DFT results

- PdPtGe2 in Pmn21, #31, neutral vacancy on the Pd sublattice, 32-atom simulation cell: PBEsol mean outward shift of the defect site's first shell of neighbours -0.080 Å, largest shift of a host atom 0.224 Å
- Ge3Si in P-1, #2, neutral vacancy on the Ge sublattice (next to 2 Ge and 2 Si), 32-atom simulation cell: r2SCAN mean outward shift of the defect site's first shell of neighbours -0.243 Å, largest shift of a host atom 0.352 Å
- Ge6Si in Cm, #8: PBEsol lattice constant a 13.24 Å, lattice constant b 4.000 Å, lattice constant c 11.96 Å, β of the conventional cell 95.70 °
- MoFe3 in Fm-3m, #225: PBEsol net magnetic moment 1.39 μB/atom
- VZrC2(11-20) surface in R-3m, #166, 7.8 Å thick layer: r2SCAN surface energy 2.88 J/m2
- Zn4AgNi3 in Cmmm, #65: PBE theoretical band gap 0.00 eV
- SnSi5(010) surface in Imm2, #44, 11.9 Å thick hydrogen-passivated film: PBE (remark: doubtful: it includes the strain energy of another functional's geometry) surface energy relative to the bulk and H2 molecules 0.143 J/m²
- ReW3(010) surface in Immm, #71, 6.6 Å thick layer: r2SCAN density of states within about 0.2 eV of the Fermi level 0.734 states/eV per atom
- Mg2ZnO3 in P-3m1, N substituting for O (next to 6 Mg), 1 in 27: PBE net spin moment of the cell 1 μB, largest spin moment on one atom 0.548 μB
- hexagonal LaCl3(0001) surface in P63/m, #176, 8.7 Å thick layer: r2SCAN ionization energy 7.45 eV
- Zn4MgO5 in C2/m, #12: rigid-ion Morse (force field) volume 9.1 Å³/atom
- cubic ZnIn2S4 in Fd-3m, neutral Zn-on-In antisite, 28-atom cell, from the pure elements: PBE formation energy 1.29 eV
- rutile (TiO2), (100) face, 4.6 Å thick layer: WC (remark: doubtful: it includes the strain energy of another functional's geometry) surface energy 0.82 J/m2; vs observed: TiO2 (rutile, P42/mnm): mean surface energy 2.2 J/m² (surface enthalpy)
- AlMoTi2(110) surface in Fm-3m, #225, 6.7 Å thick layer: PBE work function 4.47 eV
- Ga4PAs3 in R3m, (11-20) surface, 10.1 Å film: PBE ionization energy 5.00 eV
- AlInP2(010) surface in Cm, #8, 6.0 Å thick layer: PBE+D3(BJ) electron affinity 4.36 eV